According to HSE06, BaMg2CuIn [I4mm] has a calculated electronic band gap of 0.00 eV.
According to SCAN, hexagonal Ti3Sn has a near-Fermi-level density of states (DOS, window half-width ≈ 0.4 eV) of 1.124 states/eV per atom.
At the HSE06 level, NaPoSeS [I-4m2] (1 + 1 superlattice) shows a calculated electronic band gap of 0.00 eV.
At the TASK level, orthorhombic dialuminum triselenide [Imm2] shows a calculated electronic band gap of 2.92 eV. Experiment gives Al2Se3 (wurtzite, P63mc) a band gap of 3.1 eV (298 K).
According to HSE06, tetragonal LaCoGa2Bi [P4/mmm] has a formation energy from the elements of -0.36 eV per atom.
According to PBEsol, tetragonal La2FeRuAl6 [P4/mmm] ((1+1) SL) has a θD from elastic constants of 430.0 K.
According to HISS, a freestanding sheet of nickel(IV) oxide (bilayer, parallel stacking, O over Ni) has an electron affinity (EA) of 6.89 eV.
At the SOGGA level, hexagonal GdCuSi [P63/mmc] shows a near-Fermi-level density of states (DOS, window half-width ≈ 0.4 eV) of 0.447 states/eV per atom, an electron spin polarization in an energy window around EF of 15.77 % and a largest atomic spin magnetic moment of 6.823 Bohr magnetons.